DFT results

[RPA@r2SCAN] Al2 Ca1 O4 in P6_322, hexagonal: formation energy = -3.25 eV per atom [experimental value: Al2 Ca1 O4 (P21/c): formation enthalpy -2326.3 kJ/mol (298.15 K)]